First-principles data

| Compound | Case | Theory | Remark | Stable charge state q for EF = EV (Si) [e] | Charge state of lowest formation energy at the Si conduction band minimum [e] |
|---|---|---|---|---|---|
| H interstitial close to the Si(110)/SiO2 interface | Δz = 2.2 Å into Si from interface 1, 2 Si bonded in the +1 state, 1 Si in the -1 state | HISS | one site in one model; shallow levels aren't counted | 1 | -1 |
| N dangling bond (backed by two Si) near the interface of Si3N4 on Si(111) | z = 0.8 Å into amorphous Si3N4, with z = 0 at interface 1 | r²SCAN | one site in one model; shallow levels aren't counted | 0.00 | -1 |